formula & space group & theory & remark & magnetic moment per atom [Bohr magnetons per atom] \\
\hline
tetragonal holmium oxybromide & P4/ncc & r2SCAN+rVV10 & 4f moments left out & 0.00 \\
trigonal BaHgMgP$_2$ & P3m1 & r2SCAN+rVV10 & - & 0.00 \\
Mo3B4 & Immm & r²SCAN & - & 0.00 \\
hexagonal triuranium octoxide & P$\bar{6}$2m & r²SCAN & - & 0.00 \\
orthorhombic LiNOTi & Imma & r²SCAN & - & 0.00 \\
TiMnGe & P-62m & r²SCAN & - & 0.86 \\
Si2ON2 & Cmc21 & PBE & - & 0.00 \\
cubic GdNa$_3$O$_3$ & Pm$\bar{3}$m & HSE06 & - & 1.00 \\
trigonal BaBi$_2$Mg$_2$ & P$\bar{3}$m1 & r2SCAN+rVV10 & - & 0.00 \\
cubic Fe$_4$Sb$_{12}$Sr & Im$\bar{3}$ & r²SCAN & - & 0.00 \\
rhombohedral Al$_6$Gd$_2$PtSi$_4$ & R$\bar{3}$m & r²SCAN & the magnetic order is undecided & 1.10 \\
orthorhombic F$_7$FeHfRb & Amm2 & r²SCAN & - & 0.00 \\